First-principles data

compound & symmetry & system & method & result \\
\hline
Pt4Bi3Sb5 & P1 & - & r2SCAN & E_f -0.42 eV/atom \\
Zr3Ta2C2N2 & P-3m1 & - & r2SCAN & net spin moment 0.00 μ_B/atom \\
Ba3V4O13 & C2/c & (20-1) surface & r2SCAN & γ_surf 0.48 J m-2 \\
YNi3B2 & P6/mmm & (10-11) surface, no spin & r2SCAN & γ_surf 1.68 J m-2 \\